First-principles data

compound  space group  system  functional  remark  result
YInGa2O6  P-3m1  -3% biaxial strain in the (0001) plane  LAK  -  mean electron effective mass 0.33 m_e
1T-HfSe2  P-3m1  +3% shear strain between [11-20] and [0001]  optB88-vdW  -  lowest optical phonon at the zone centre (negative if imaginary) 87.83 cm⁻¹
SnZnO₂  P4mm  -  LDA  -  volume 16 Å³/atom
Sn2SiGe7C10  C2  -  PBE  -  calculated band gap 1.4 eV
FeCo₂CSn  P4/mmm  (001)-plane biaxial strain: +1.5%  WC  -  density of states within about 0.2 eV of the Fermi level 0.897 states/eV per atom; spin polarisation near the Fermi level 1.41 %; largest spin moment on one atom 0.849 μB
ordered GaP₀.₅As₀.₅  Cm  -  PBE+D3(BJ)  -  hole mass (harmonic mean over directions) 0.152 m_e
RuCoNiSi6  I4mm  -  MACE-MPA-0 (machine-learned potential)  -  bulk modulus 173 GPa
Sn₆Pb₅Si  P1  -  PBE  -  density 6.451 g/cm³; mean distance to the nearest neighbour 2.849 Å; lattice constant a 4.718 Å; lattice constant b 8.262 Å; lattice constant c 12.64 Å; mean distance from the Pb site to its 4 nearest neighbours 2.972 Å
TaRuCoAl  P4mm  -  PBEsol  -  density of states within about 0.2 eV of the Fermi level 0.571 states/eV per atom; mean Fermi velocity 3.277 10⁵ m/s; shear modulus (Hill average) 95.43 GPa; Young's modulus (Hill average) 250.9 GPa; elastic constant C11 328.8 GPa; elastic constant C12 188.5 GPa
MnSTe  P6̄m2  -  PBEsol  -  density of states within about 0.2 eV of the Fermi level 0.646 states/eV per atom; spin polarisation near the Fermi level 58.10 %; largest spin moment on one atom 1.731 μB
GeC₂O₆  C2  -  PBEsol  doubtful: it includes the strain energy of another functional's geometry  formation energy -1.2 eV/atom
hcp Cd  -  -  PBEsol+D3(BJ)  without LO-TO splitting  highest zone-center phonon frequency 122 cm-1
ordered MnS₀.₈Se₀.₂  R3m  -  MACE-MPA-0 (machine-learned potential)  -  bulk modulus 31 GPa
SrHfMo₂P₆  Pma2  -  PBE  doubtful: it includes the strain energy of another functional's geometry  formation energy -0.6 eV/atom
Zr₄CP₄  I4/mmm  (001) in-plane biaxial strain of +1.5%, no out-of-plane cell relaxation  SevenNet-0 (machine-learned potential)  -  energy relative to the unstrained cell 8.258 meV/atom; mean in-plane stress, positive in tension 3.497 GPa
PdCo₃  P4/mmm  -  PW91  -  net magnetic moment 1.3 μB/atom